{"compound": "a-InGaZnO4 (6.9 OH/nm²)", "system": "Sn atom (in C2H7O3Sn; bonded to 3 O, and to 2 O of the surface) of the adsorbed product of the step O-Sn(OMe)3* + H2O → O-Sn(OH)(OMe)2* + MeOH (earlier: Sn(OMe)4 monomer binds at O-H and loses OMe as MeOH), at a coverage of 0.86/nm²", "method": "HSE06 ΔSCF on r²SCAN+rVV10 geometries", "remark": "not checked against measurements; one small patch, and a learned potential made the glass; the surface is metastable, as it has a lower form; the product may have lower forms", "core-level Sn 3d5/2 binding-energy shift (relative to Sn bonded to 4 O in gaseous Sn(OMe)4) [eV]": -1.02}